Computed values

a-InGaZnO4 with interstitial O, at a site where it rests at charge 0 as a peroxide ion, with O bonded to In at 2.22 Å, and O bonded to Ga at 1.92 Å, Ga at 2.08 Å, In at 2.39 Å, Fermi level at the conduction band minimum, against ½O2 by HSE06 (relaxed in HSE06) (remark: a learned potential made the glass; not checked against measurements, and a related check on crystals missed; one site in one model; includes a lasting rearrangement of the glass) -> E_form, charge state -1 0.24 eV, E_form, charge state -2 -1.11 eV
Si(CH3)2 adsorbed on Ni(111) by rev-vdW-DF2 (remark: this method missed its lab check) -> E_f [CH4(g)/SiH4(g)/H2(g) reference] -0.77 eV
interstitial F in amorphous In-Zn oxide (In:Zn = 1:1), at a site where it rests at charge -1 as a fluoride ion, with F bonded to Zn at 2.07 Å, In at 2.27 Å, Zn at 2.50 Å, Fermi level at the conduction band minimum, against ½F2 by DFT (r2SCAN) (remark: a learned potential made the glass; not checked against measurements; one site in one model) -> E_form, charge state -1 -2.88 eV
a-In2O3 with interstitial O, at a site where it rests at charge 0 as a peroxide ion, with O bonded to In at 2.20 Å, In at 2.49 Å, In at 2.58 Å, In at 2.65 Å, and O bonded to In at 2.21 Å, In at 2.27 Å, In at 2.31 Å, Fermi level at the conduction band minimum, against ½O2 by hybrid DFT (HSE06) (remark: a learned potential made the glass; not checked against measurements, and a related check on crystals missed; one site in one model) -> E_form, charge state 0 0.89 eV, E_form, charge state -2 0.81 eV
cyclic CH(SiH2)CHCHCHCH adsorbed on Si-terminated Mo5Si3(110) by RPBE//rev-vdW-DF2 (remark: the same calculation in rev-vdW-DF2 missed its lab check) -> E_f [SiH4(g)/CH4(g)/H2(g) reference] 5.83 eV
cyclo[CCHCHCHCH] adsorbed on Si-terminated CoSi2(111) by r2SCAN+rVV10//rev-vdW-DF2 (remark: the same calculation in rev-vdW-DF2 missed its lab check) -> formation energy referenced to gas-phase CH4 and H2 6.26 eV
N on O's site in amorphous In-Ga oxide (In:Ga = 3:1), at an O site originally bonded to Ga at 1.93 Å, In at 2.14 Å, In at 2.16 Å, In at 2.27 Å, Fermi level at the conduction band minimum, against ½N2 and ½O2 by DD-PBE0 (remark: a learned potential made the glass; not checked against measurements, and a related check on crystals missed; one site in one model) -> E_form, charge state +1 5.25 eV, E_form, charge state -1 3.40 eV
PF2 adsorbed on Si-terminated MnP-type RhSi(011) (axes b < a < c) by rev-vdW-DF2 (remark: this method missed its lab check) -> E_f [HF(g)/PH3(g)/H2(g) reference] -1.83 eV
fluorine incorporated in place of oxygen in an amorphous Ga-Zn-O network (Ga-to-Zn ratio of 1 to 1), O site, pre-defect bonds to Ga of 1.88/1.88/1.97 Å, EF = EC, vs. ½F2 and ½O2 by HISS (remark: a learned potential made the glass; not checked against measurements; one site in one model) -> E_form, charge state +1 0.93 eV, E_form, charge state -1 0.42 eV
Al(Me-amd)Cl adsorbed on Al/Rh-terminated RhAl(110), Me-amd: N,N'-dimethylacetamidinate by r2SCAN+rVV10//rev-vdW-DF2 (remark: the same calculation in rev-vdW-DF2 missed its lab check) -> formation energy relative to Al(s), CH4(g), NH3(g), HCl(g) and H2(g) 0.64 eV
Me-amd adsorbed on Ru(0001), Me-amd: N,N'-dimethylacetamidinate by optB88-vdW//rev-vdW-DF2 (remark: the same calculation in rev-vdW-DF2 missed its lab check) -> E_f [CH4(g)/NH3(g)/H2(g) reference] 2.47 eV
AlCp adsorbed on Al/Co-terminated CoAl(110) by r2SCAN+rVV10//rev-vdW-DF2 (remark: the same calculation in rev-vdW-DF2 missed its lab check; the slab's lower magnetic state isn't used) -> formation energy (against AlCp(g)) -3.49 eV, ΔEf (vs. Al(s), CH4(g), H2(g)) 4.25 eV
interstitial O in amorphous In-Ga-Zn-O with an In:Ga:Zn atomic ratio of 2:1:1, at a site where it rests at charge 0 as a peroxide ion, with O bonded to In at 2.25 Å, In at 2.27 Å, In at 2.28 Å, and O bonded to In at 2.15 Å, In at 2.59 Å, Fermi level at the conduction band minimum, against ½O2 by DFT (r2SCAN) (remark: a learned potential made the glass; not checked against measurements, and a related check on crystals missed; one site in one model) -> E_form, charge state 0 0.81 eV, E_form, charge state -2 -1.32 eV
cyclo[CH(SiH2)CHCHCHCH] adsorbed on Si-terminated NiSi2(111) by optB88-vdW//rev-vdW-DF2 (remark: the same calculation in rev-vdW-DF2 missed its lab check) -> E_f [SiH4(g)/CH4(g)/H2(g) reference] 4.42 eV
Al/Ni-terminated NiAl(110) with adsorbed CCHN by RPBE//rev-vdW-DF2 (remark: the same calculation in rev-vdW-DF2 missed its lab check) -> E_f [CH4(g)/NH3(g)/H2(g) reference] 4.73 eV
N on O's site in amorphous In-Ga oxide (In:Ga = 1:5), at an O site originally bonded to Ga at 1.91 Å, Ga at 2.06 Å, Ga at 2.07 Å, In at 2.33 Å, Fermi level at the conduction band minimum, against ½N2 and ½O2 by DD-PBE0 (remark: a learned potential made the glass; not checked against measurements, and a related check on crystals missed; one site in one model) -> E_form, charge state +1 6.86 eV, E_form, charge state -1 2.58 eV
an O vacancy near the interface of HfO2/SiO2 on Si(110), 1.5 Å into the amorphous HfO2 from interface 2, the first interface of SiO2 with HfO2, at a site bonded to 3 Hf, Fermi level at the VBM of Si, against O2 molecules by DFT (r2SCAN) (remark: one site in one model; not checked against measurements) -> E_form(q = +1) 5.59 eV, E_form(q = 0) 6.15 eV
atomic oxygen adsorbed on iridium (111) with oxygen preadsorbed at 7.8 atoms/nm², lateral cell area: 1.03 nm² by r2SCAN+rVV10//rev-vdW-DF2 (remark: the same calculation in rev-vdW-DF2 missed its lab check on clean surfaces) -> formation energy referenced to gas-phase H2O and H2 1.38 eV, change in adsorption energy relative to the clean surface (positive = weaker binding) 0.95 eV
interstitial N2 in amorphous In-Zn-O (In:Zn = 2:1), at a site beside a void where it rests at charge 0 as an N2 molecule, with N bonded to Zn at 2.14 Å, and N bonded to Zn at 2.24 Å, Fermi level at the conduction band minimum, against N2 gas by DD-PBE0 (remark: a learned potential made the glass; not checked against measurements; without dispersion; one site in one model) -> E_form, charge state 0 1.76 eV
an O vacancy near the interface of amorphous HfO2 on monolayer WSe2, 6.3 Å into the amorphous HfO2 from interface 2, at a site bonded to 3 Hf, Fermi level at the VBM of monolayer WSe2, against O2 molecules by HSE06+D3(BJ) (remark: one site in one model; not checked against measurements) -> E_form(q = +1) 5.47 eV, E_form(q = 0) 6.81 eV
atomic oxygen adsorbed on rhodium (111) with oxygen preadsorbed at 10.2 atoms/nm², lateral cell area: 1.57 nm² by RPBE//rev-vdW-DF2 (remark: the same calculation in rev-vdW-DF2 missed its lab check on clean surfaces) -> formation energy referenced to gas-phase H2O and H2 1.67 eV
CCHC* on Al-terminated Al3Ta(110) by rev-vdW-DF2 (remark: this method missed its lab check) -> formation energy referenced to gas-phase CH4 and H2 4.40 eV
SiH2N(CH3)2* on Si-terminated NbSi2(10-12) by RPBE//rev-vdW-DF2 (remark: the same calculation in rev-vdW-DF2 missed its lab check) -> energy of formation from CH4(g), NH3(g), SiH4(g) and H2(g) 1.41 eV
SiI2CH2CHCH2 on Ni-terminated delta-Ni2Si(100) (axes b < a < c) by r2SCAN+rVV10//rev-vdW-DF2 (remark: the same calculation in rev-vdW-DF2 missed its lab check) -> energy of formation from CH4(g), SiH4(g), HI(g) and H2(g) -2.02 eV